At the G0W0 from r2SCAN level, double perovskite Ba2NiMoO6 (Fm-3m) (start: r²SCAN) shows a r2SCAN+G0W0 band gap of 2.97 eV, a spin-conserving Eg^dir (G0W0/r²SCAN) of 2.98 eV, a CBM exchange splitting ΔEex (G₀W₀/r²SCAN) of 0.00 eV and an energy separation between the spin-up and spin-down valence band maxima in single-shot GW starting from r2SCAN of 0.00 eV.